intermetallic Mg3HfZr2Ni3 (space group No. 38)
functional: HSE06
density of electronic states g(E) within roughly 0.4 eV on either side of the Fermi level: 0.648 states/eV per atom
ΔH_mix relative to MgZrNi (P-62m) and MgHfNi (P-62m): -0.206 meV per atom

Mo7CrN8 (molybdenum chromium nitride) (space group No. 156), substitutional tungsten on the molybdenum site (W_Mo) (site 3 of 3), 1/14 substitution
functional: HSE06
density of electronic states g(E) within roughly 0.4 eV on either side of the Fermi level: 0.287 states/eV per atom

La6IrCoPt2 (space group R3), neutral Pt interstitial, 30-atom cell
functional: optB88-vdW
density of electronic states g(E) within roughly 0.4 eV on either side of the Fermi level: 0.775 states/eV per atom

intermetallic YRuGa (space group No. 187), neutral yttrium-site vacancy (V_Y), 36-atom simulation cell
functional: r2SCAN
density of electronic states g(E) within roughly 0.4 eV on either side of the Fermi level: 0.592 states/eV per atom

SrLaCo2O5 (strontium lanthanum cobalt oxide) (space group No. 123)
functional: PBEsol
density of electronic states g(E) within roughly 0.4 eV on either side of the Fermi level: 0.750 states/eV per atom
spin polarization near the Fermi level: -55.67 %
largest on-site spin moment: 1.395 Bohr magnetons

PtTe (platinum telluride) (space group No. 166), substitutional arsenic on the tellurium site (As_Te), 1/14 substitution
functional: optB88-vdW
density of electronic states g(E) within roughly 0.4 eV on either side of the Fermi level: 0.463 states/eV per atom

Fe2PtNi5 (space group R3m)
functional: PBEsol
density of electronic states g(E) within roughly 0.4 eV on either side of the Fermi level: 1.235 states/eV per atom
spin polarization near the Fermi level: -50.72 %
largest on-site spin moment: 2.689 Bohr magnetons

Y2Pd6B (space group P4/mmm)
functional: PBEsol
density of electronic states g(E) within roughly 0.4 eV on either side of the Fermi level: 0.368 states/eV per atom

Hg2Sb2O7 (space group Fd-3m), neutral O vacancy (4-fold site), 44-atom cell
functional: PBEsol
density of electronic states g(E) within roughly 0.4 eV on either side of the Fermi level: 0.022 states/eV per atom

intermetallic TiPt6Ga (space group No. 123), neutral helium interstitial (He_i), 32-atom simulation cell
functional: r²SCAN+SOC
density of electronic states g(E) within roughly 0.4 eV on either side of the Fermi level: 0.445 states/eV per atom

MgYSc4Se8 (magnesium yttrium scandium selenide) (space group No. 160)
functional: r²SCAN+SOC
density of electronic states g(E) within roughly 0.4 eV on either side of the Fermi level: 0.537 states/eV per atom

ordered SrMg0.25Zn0.75 (space group No. 25)
functional: HSE06
density of electronic states g(E) within roughly 0.4 eV on either side of the Fermi level: 0.748 states/eV per atom

Sc3NbO (space group Pm-3m), neutral O vacancy, 40-atom cell
functional: HSE06
density of electronic states g(E) within roughly 0.4 eV on either side of the Fermi level: 0.801 states/eV per atom

intermetallic AgCu8In3 (space group No. 8), neutral indium-site vacancy (V_In) (next to 3 Ag, 12 Cu and 1 In), 36-atom simulation cell
functional: r²SCAN+D4
density of electronic states g(E) within roughly 0.4 eV on either side of the Fermi level: 0.345 states/eV per atom

ordered Ba0.5Ca0.5AgZn (space group No. 12), substitutional strontium on the calcium site (Sr_Ca), 1/4 substitution
functional: vdW-DF3-opt2
density of electronic states g(E) within roughly 0.4 eV on either side of the Fermi level: 0.673 states/eV per atom

Fe2Zr3Si4 (iron zirconium silicide) (space group No. 12), substitutional titanium on the zirconium site (Ti_Zr) (13-fold site), 1/9 substitution
functional: PBEsol
density of electronic states g(E) within roughly 0.4 eV on either side of the Fermi level: 0.582 states/eV per atom

UPd5Al2 (space group Fmmm)
functional: HSE06
density of electronic states g(E) within roughly 0.4 eV on either side of the Fermi level: 0.207 states/eV per atom
spin polarization near the Fermi level: 5.19 %
largest on-site spin moment: 1.921 Bohr magnetons

Al3C (aluminum carbide) (space group No. 166), substitutional gallium on the aluminum site (Ga_Al) (12-fold site), 1/21 substitution
functional: r2SCAN
density of electronic states g(E) within roughly 0.4 eV on either side of the Fermi level: 0.226 states/eV per atom

intermetallic YZr11Ti12Ir12 (space group No. 8)
functional: MS-B86bl
density of electronic states g(E) within roughly 0.4 eV on either side of the Fermi level: 0.755 states/eV per atom

Sc2GeSe (space group No. 166)
functional: HSE06
density of electronic states g(E) within roughly 0.4 eV on either side of the Fermi level: 0.157 states/eV per atom

Fe2Si (iron silicide) (space group No. 164), substitutional tin on the iron site (Sn_Fe) (next to 2 Fe and 6 Si), 1/24 substitution
functional: r2SCAN
remark: doubtful: the cells may be in different spin or electronic states, so their differences needn't come from the stated change
density of electronic states g(E) within roughly 0.4 eV on either side of the Fermi level: 0.655 states/eV per atom
spin polarization near the Fermi level: -32.45 %
total magnetization of the cell: 44.17 Bohr magnetons

Cu2Al5 (space group R-3m)
functional: OFR2
density of electronic states g(E) within roughly 0.4 eV on either side of the Fermi level: 0.345 states/eV per atom

Ni2Si3 (nickel silicide) (space group No. 194), neutral silicon-site vacancy (V_Si) (6-fold site), 40-atom simulation cell
functional: BLYP
density of electronic states g(E) within roughly 0.4 eV on either side of the Fermi level: 0.336 states/eV per atom

Ba2Pt4Ga3Sb (barium platinum gallium antimonide) (space group No. 21), substitutional strontium on the barium site (Sr_Ba), 1/6 substitution
functional: r2SCAN
density of electronic states g(E) within roughly 0.4 eV on either side of the Fermi level: 0.387 states/eV per atom

Sc2NO (space group No. 15)
functional: LDA
density of electronic states g(E) within roughly 0.4 eV on either side of the Fermi level: 0.263 states/eV per atom

VPdS2 (vanadium palladium sulfide) (space group No. 187)
functional: r2SCAN
density of electronic states g(E) within roughly 0.4 eV on either side of the Fermi level: 0.595 states/eV per atom

TaW3Se6Te2 (space group No. 25), substitutional gallium on the tungsten site (Ga_W) (site 2 of 3), 1/6 substitution
functional: OFR2
density of electronic states g(E) within roughly 0.4 eV on either side of the Fermi level: 0.498 states/eV per atom

WO2 (tungsten oxide) (space group No. 225), substitutional scandium on the tungsten site (Sc_W), 1/8 substitution
functional: LDA
density of electronic states g(E) within roughly 0.4 eV on either side of the Fermi level: 1.054 states/eV per atom

intermetallic Zr5AgSn3 (space group No. 193)
functional: LDA
density of electronic states g(E) within roughly 0.4 eV on either side of the Fermi level: 0.754 states/eV per atom

GdAuCu4 (space group F-43m), Fe substituting for Cu, 1 in 16
functional: PBEsol
density of electronic states g(E) within roughly 0.4 eV on either side of the Fermi level: 0.556 states/eV per atom
spin polarization near the Fermi level: -19.22 %
total magnetization of the cell: 30.83 Bohr magnetons
largest on-site spin moment: 6.983 Bohr magnetons

A15 Nb3Bi
functional: PBEsol
density of electronic states g(E) within roughly 0.4 eV on either side of the Fermi level: 0.665 states/eV per atom

intermetallic Mo2Zn9Al3 (space group No. 164), neutral molybdenum-site vacancy (V_Mo), 42-atom simulation cell
functional: HSE06
density of electronic states g(E) within roughly 0.4 eV on either side of the Fermi level: 0.233 states/eV per atom